Within BEEF-vdW, LiHf$_2$N$_3$ (#164) is found to have a Debye temperature from elastic constants of 433.7 K. Pb2Cd4Se3Te3 (Cm) (at 3 GPa) was studied in GGA-PBEsol, where its cell volume per atom equals 29.4 Å³/atom. Ti$_3$Ga$_3$Al$_2$ (#47) was studied in r²SCAN, where its unit-cell edge length a equals 3.852 Å, its unit-cell parameter b equals 4.019 Å, its unit cell dimension c equals 8.044 Å, its crystallographic density D$_x$ equals 5.423 g/cm3 and its nearest-neighbor distance averaged over all atoms equals 2.715 Å. Within DFT-LDA, FeGaI$_6$ (#8) (at 1 GPa) is found to have a computed bandgap energy of 0.24 eV. Ta$_3$NbW$_2$C$_3$ (#156) was studied in MACE-MPA-0 (machine-learned potential), where its cell volume per atom equals 13.4 Å³/atom. Within PET-OMat-S (machine-learned potential), Pd$_8$Ni$_3$Pt (#1) is found to have a cell volume per atom of 14.4 Å³/atom. Within r2SCAN-L, 1T-MnTe$_2$ is found to have a net spin moment of 1.03 μB/atom. In experiments on Cu2CdSnS4 (I-42m), the band gap is 1.29 eV (stannite, direct). stannite Cu$_2$CdSnS$_4$ (#121) was studied in SCAN0, where its computed bandgap energy equals 2.02 eV. Within EAM (force field), W$_4$Ta$_3$Mo$_9$ (#221) is found to have a cell volume per atom of 16.1 Å³/atom. VMnFeGa (#93) was studied in GGA-PBEsol, where its cell volume per atom equals 11.5 Å³/atom. Within DFT-LDA, Co$_4$AuSn$_5$ (#123) is found to have a net spin moment of 0.14 μB/atom. Na$_4$Al$_3$Ge (#25) was studied in GGA-PBEsol, where its cell volume per atom equals 22.4 Å³/atom.